{"compound": "rhombohedral O2RbY (10-14)", "space_group": "R-3m, no. 166", "system": "top layer O, then RbY, from the bulk band edges", "method": "r2SCAN", "electron affinity [eV]": -0.16}
{"compound": "orthorhombic Ga4NiY", "space_group": "Cmcm, no. 63", "system": "neutral Y vacancy defect, Y-rich", "method": "r2SCAN", "unrelaxed formation energy [eV]": 3.49, "change of net moment [μB]": 0.0}
{"compound": "trigonal Ba2CaTe3", "space_group": "P-3m1, no. 164", "system": "La replacing Ba, in the growth that favours it most", "method": "r2SCAN+rVV10 with HSE06 band edges", "formation energy with Fermi level at valence band top (charge +1) [eV]": -1.84, "formation energy with Fermi level at valence band top (charge -2) [eV]": 5.29, "formation energy with Fermi level at valence band top (charge -3) [eV]": 7.77}
{"compound": "hexagonal Mo3O8Zn2 (10-10)", "space_group": "P6_3mc, no. 186", "system": "top layer half a layer of O, then O, from the bulk band edges", "method": "HSE06", "electron affinity [eV]": 3.43, "observed": "Mo3O8Zn2 (P63mc): electron affinity 4.4 eV (film)"}